Task: estimate the r2SCAN result for Ir diffusing by the vacancy mechanism in AlCV2 (P6_3/mmc) (replacing aluminum, with an aluminum-site vacancy as its partner).
Answer: magnetic moment of the iridium atom in the minimum-energy configuration 0 Bohr magnetons, relaxation volume in the lowest-energy state -0.9 Å³, nearest iridium-vanadium separation in the lowest-energy state 2.69 Å and nearest iridium-aluminum separation in the lowest-energy state 2.73 Å